AlBN2, sheet; PBEsol; E_vac − E_CBM: 1.54 eV
wurtzite AlAs, neutral aluminum vacancy defect (VAl), Al-rich case, periodic cell with 72 atoms; PBE+D3 (remark: doubtful: it includes the strain energy of another functional's geometry); formation energy E_f: 3.83 eV